* magnesite (magnesium carbonate) (R-3c): DFT-PBEsol theoretical band gap 4.96 eV
* AlBN2 (P3m1): DFT-HSE06 theoretical band gap 5.47 eV
* Ga2Ag2SeSTe2 (C2): DFT (LDA) theoretical band gap 0.45 eV
* PtSnS2Se2 (P2/m): HSE12s theoretical band gap 1.34 eV
* Ti4Si3Ge (Cmmm): DFT-PBEsol theoretical band gap 0.00 eV
* orthorhombic PtSi (Pnma), -1% uniaxial strain along [001]: DFT-PBEsol theoretical band gap 0.00 eV; vs measured: unstrained PtSi (B31, Pnma): band gap 0 eV (a metal, no gap)
* LiRb2AsF6 (Fm-3m): DFT-HSE06 theoretical band gap 5.97 eV
* LiNaK2SSe (Pmm2), (100) in-plane biaxial strain of +0.5%: HSE12s theoretical band gap 3.48 eV
* WHfTiO6 (P312): PBEsol+SOC theoretical band gap 0.00 eV
* InSbS (P21/m): DFT-HSE06 theoretical band gap 1.39 eV
* MoW4Nb (C2/m), uniaxial strain ∥ [010]: +3%: HISS theoretical band gap 0.00 eV
* Nb4Se3S (P-6m2): DFT-PBEsol theoretical band gap 0.00 eV
* Fe4Ni5 (I4/mmm): r2SCAN+SOC theoretical band gap 0.00 eV
* CuRh2V (Ama2), cell parameters taken from VRh2Pt: DFT-HSE06 theoretical band gap 0.00 eV
* SnGe2SiO8 (P-4): TASK theoretical band gap 5.13 eV
* Ga8As7Sb (P-4m2), on the lattice of In8As7Sb: TASK theoretical band gap 0.00 eV